First-principles data

ZrVSi on Si(001); r²SCAN; interfacial energy: 0.35 J m⁻²